First-principles data

| compound | space group | method | density of states N(E) averaged over approximately EF ± 0.2 eV [states/eV per atom] | mean Fermi speed [10⁵ m/s] | degree of spin polarisation around EF [%] | highest spin moment of any atom [μB] |
|---|---|---|---|---|---|---|
| ordered Ti0.5Zr0.5N | P-6m2 | DFT (r2SCAN) | 0.503 | 3.184 | 28.57 | 0.501 |